First-principles data

| Crystal | System | Theory | Remark | Result |
|---|---|---|---|---|
| α-cristobalite SiO₂(101) surface with 4.9 single silanol groups/nm² | reaction O-BEt2* + NH3 → O-BEt(NH2)* + C2H6 (co-reactant's ligand exchange; following O-H* + BEt3 → O-BEt2* + C2H6; the grafted B is bonded to one O of the surface), 1.63 nm² cell | transition-state theory on rev-vdW-DF2//r2SCAN+rVV10 | r2SCAN+rVV10 missed its lab check on barriers | base-10 logarithm of the forward reaction rate constant (s⁻¹) from the adsorbed complex at 300 °C 0.5; base-10 logarithm of the forward reaction rate constant (s⁻¹) from the adsorbed complex at 400 °C 2.2 |
| hydroxylated monoclinic HfO₂(-111) surface with terminal and bridging OH densities of 2.3 and 2.3 nm⁻², respectively | reaction O-H* + CoCp(CO)2 → O-Co(CO)2* + CpH (first ligand exchange), 1.31 nm² cell | transition-state theory on rev-vdW-DF2//r2SCAN+rVV10 | r2SCAN+rVV10 missed its lab check on barriers; a spin crossing wasn't calculated; its electronic state is in doubt; the barrier may be largely the molecule's release from another site | log10 of the surface reaction rate constant in s⁻¹, starting from the adsorbed state, at 100 °C -7.8; log10 of the surface reaction rate constant in s⁻¹, starting from the adsorbed state, at 200 °C -3.3; log10 of the surface reaction rate constant in s⁻¹, starting from the adsorbed state, at 300 °C -0.4; log10 of the surface reaction rate constant in s⁻¹, starting from the adsorbed state, at 400 °C 1.7 |